Simulation summary

Within LAK on r2SCAN geometries, an O atom (neighbours Ga at 1.82 Å (which has 4 O), Ga at 1.86 Å (4 O), In at 2.23 Å (6 O); 2.54 Å from the defect) at an O vacancy holding one H (charge +1; as H on metal; the missing O was bonded to 1 In, 1 Ga and 2 Zn; nearest metals Ga at 2.0 Å, Zn at 2.2 Å, Zn at 2.4 Å, In at 3.0 Å and Ga at 3.1 Å) in amorphous form of InGaZnO4 (remark: such values missed their lab check; a learned potential made the glass) is found to have a C_Q(¹⁷O) of 4.91 MHz and an EFG asymmetry parameter η of 0.56.
Within LAK on r2SCAN geometries, an O atom (bonded to 1 In, 1 Ga and 1 Zn; 2.95 Å from the defect) at an O vacancy holding one H (charge -1; as H on metal; the missing O was bonded to 2 In and 1 Ga; nearest metals Ga at 1.8 Å, In at 1.8 Å, In at 2.0 Å, Ga at 3.2 Å and Ga at 3.2 Å) in a-InGaZnO (In:Ga:Zn = 1:3:2) (remark: such values missed their lab check; a learned potential made the glass; it may ionize in a larger cell; metals trap two of the electrons, and in HSE06 such forms are almost never as stable as charge +1) is found to have a C_Q(¹⁷O) of 4.30 MHz.
Within HSE06 on r2SCAN geometries, an O atom (bonded to 3 In and 1 Ga; 3.53 Å from the defect) at interstitial H (charge -1; as a hydroxyl; nearest metals In at 2.6 Å, In at 2.7 Å, Ga at 2.8 Å, In at 2.8 Å and In at 3.0 Å) in amorphous In-Ga-O with In:Ga = 1:1 (remark: such values missed their lab check; a learned potential made the glass; the structure isn't a minimum in HSE06; metals trap two of the electrons, and in HSE06 such forms are almost never as stable as charge +1; includes a lasting rearrangement of the glass) is found to have a C_Q(¹⁷O) of 2.47 MHz.
An O atom (bonded to 2 In and 1 Ga; 3.06 Å from the defect) at interstitial H (charge -1; as H on metal; nearest metals Ga at 1.5 Å, Ga at 2.2 Å, Ga at 2.8 Å, Ga at 3.1 Å and Ga at 3.7 Å) in amorphous In-Ga-O with In:Ga = 1:2 was studied in r²SCAN (remark: such values missed their lab check; a learned potential made the glass; usually not the lowest form at this charge; includes a lasting rearrangement of the glass), where its C_Q(¹⁷O) equals 5.34 MHz and its EFG asymmetry parameter η equals 0.27.